formula & symmetry & system & experimental value & method & remark & electron work function [eV] \\
\hline
cubic V$_{4}$GaS$_{8}$ & No. 216 & (001) surface plane, d$_{slab}$ = 9.7 Å & - & r²SCAN & - & 5.07 \\
hcp metallic silver & - & (10$\bar{1}$0) surface plane, d$_{slab}$ = 4.9 Å & Ag (Fm-3m): work function 4.26 eV (flagged relatively uncertain, photoemission) & GGA-PBE & - & 4.31 \\
elemental potassium (K) & - & (001)-cut slab, about 8 Å thick, with cesium in place of the outermost potassium & - & PW91 & - & 1.89 \\
monoclinic IrPtGeSi & No. 11 & (010) surface plane, d$_{slab}$ = 3.6 Å & - & GGA-PBEsol & - & 4.65 \\
monoclinic Au$_{3}$Cd$_{2}$ & No. 12 & (001) surface plane, d$_{slab}$ = 9.5 Å & - & PW91 & - & 4.16 \\
NaCl-type scandium monoantimonide & - & (001) surface plane, d$_{slab}$ = 5.9 Å & - & RPBE & doubtful & 4.09 \\
orthorhombic dinickel silicide (Ni$_{2}$Si) & No. 62 & (010) surface plane, d$_{slab}$ = 5.6 Å & Ni2Si (Pnma): work function 4.94 eV & GGA-PBE & - & 4.78 \\
TiO & P-62m & (10-10) surface, 15.6 Å film & TiO (phase not stated): work function 4.7 eV (photoemission spectroscopy) & LDA & - & 3.91 \\
lautite (CuAsS) & Pnma & (100) surface, 16.8 Å film & - & LDA & - & 4.54 \\
rock-salt GeC & Fm-3m & (001) surface, 19.5 Å film & - & LDA & - & 4.80 \\
MnP-type nickel monogermanide & - & (100) surface plane, d$_{slab}$ = 5.3 Å & - & PW91 & - & 4.50 \\
cubic TaNb & No. 221 & (110) surface plane, d$_{slab}$ = 7.0 Å & - & GGA-PBEsol & - & 4.77 \\
cubic CrAu$_{3}$ & No. 221 & (111) surface plane, d$_{slab}$ = 9.3 Å & - & GGA-PBEsol & - & 5.05 \\
tetragonal CoCu$_{3}$ & No. 123 & (110) surface plane, d$_{slab}$ = 7.0 Å & - & GGA-PBEsol & - & 4.65 \\
thorium diantimonide (ThSb$_{2}$) & - & (100)-cut slab, thickness t ≈ 9 Å & - & GGA-PBEsol & - & 4.84 \\
Pb2SeTe & R-3m & (11-20) surface, 6.7 Å film & - & revTPSS & - & 4.38 \\
Bi$_{5}$SbTe$_{9}$ & - & neutral point defect $\mathrm{Bi_{Te}}$ (site 7 of 9) in a sheet, 30 atoms/cell & - & rev-vdW-DF2 & doubtful & 5.37 \\
orthorhombic palladium monosilicide & - & (001) surface plane, d$_{slab}$ = 12.2 Å & - & GGA-PBE & - & 4.48 \\
FeB-type zirconium monosilicide & - & (010) surface plane, d$_{slab}$ = 5.7 Å & - & rVV10 & - & 3.94 \\
B2CTe & R3m & sheet, 2 layers & - & LDA & doubtful & 3.25 \\
hexagonal LiC$_{6}$ & No. 191 & (10$\bar{1}$0) surface plane, d$_{slab}$ = 7.5 Å & - & PBE+D3 & - & 5.55 \\
rock-salt HfN & Fm-3m & (001) surface, 9.0 Å film & HfN (Fm-3m): work function 3.7 eV & GGA-PBEsol & - & 2.23 \\
hexagonal Hf$_{5}$ZrN$_{6}$ & No. 189 & (10$\bar{1}$0) surface plane, d$_{slab}$ = 14.2 Å & - & GGA-PBE & - & 3.98 \\
monoclinic Zr$_{2}$Ti$_{2}$NbN$_{5}$ & No. 12 & (100) surface plane, d$_{slab}$ = 9.1 Å & - & GGA-PBE & - & 4.06 \\
δ-AuSn & P63/mmc & (10-10) surface, 11.5 Å film & - & r²SCAN & - & 4.45 \\
BaAgO$_{2}$ & - & (001)-cut slab, ~9 Å thick, indexed on the ordered crystal's axes, outermost Ba replaced by Rb & - & HSEsol & - & 5.31 \\
ε-dititanium nitride & No. 136 & (001) surface plane, d$_{slab}$ = 6.1 Å & - & GGA-PBEsol & - & 2.65 \\
Nb2S5 & Pmmn & (010) surface, 7.5 Å film & - & r²SCAN & - & 5.57 \\
Fe3Si & Fm-3m & (110) surface, 4.0 Å film & - & GGA-PBE & - & 4.67 \\
trigonal silicon ditelluride (SiTe$_{2}$) & No. 164 & 2D sheet, number of layers: 5 & - & LDA & - & 5.03 \\
orthorhombic TiVO$_{4}$ & No. 65 & (010) surface plane, d$_{slab}$ = 9.9 Å & - & GGA-PBE & - & 5.38 \\
hexagonal FeBC & No. 186 & (10$\bar{1}$0) surface plane, d$_{slab}$ = 7.1 Å & - & LDA & - & 4.59 \\